Calculated properties

crystal  symmetry  system  theory  work function [eV]
Au<sub>2</sub>Ag<sub>3</sub>Zn<sub>6</sub> (100)  C2/m  film 18.7 angstroms in thickness  r2SCAN+SOC  4.39
Mg<sub>2</sub>GaGe (010)  P2<sub>1</sub>/m  film 6.0 angstroms in thickness  r2SCAN+SOC  4.11
KYbS2  -  (11-20) film, about 8 Å thick  DFT-PBEsol  4.58
ScNiSn (100)  Pnma  film 9.9 angstroms in thickness  DFT-r2SCAN  4.42
RhCu (100)  I4<sub>1</sub>/amd  film 11.1 angstroms in thickness  DFT-HSE06  5.07
TiNiSi-type TiPtGe (010)  -  film 7.7 angstroms in thickness  MS-PBEl  4.47
MgNbRuAl (110)  F-43m  film 17.7 angstroms in thickness  r2SCAN+rVV10  4.29
CoNi<sub>2</sub>Te<sub>2</sub> (010)  Ibam  film 15.5 angstroms in thickness  DFT-PBEsol  4.30
LaAg<sub>4</sub>Al<sub>2</sub>  -  slab model of the (100) surface, about 10 Å thick, orientation given in the ordered crystal's axes, with gold in place of the outermost silver  DFT-PBEsol  4.28
AgCu<sub>3</sub> (110)  P4/mmm  film 9.5 angstroms in thickness  HSE12  4.14
Sc<sub>3</sub>Co<sub>2</sub>Si<sub>4</sub> (010)  C2/m  film 5.8 angstroms in thickness  DFT-HSE06  4.18
Ba5Zn4Ga  P4/mmm  (101) surface, 11.7 Å film  DFT-PBEsol  2.81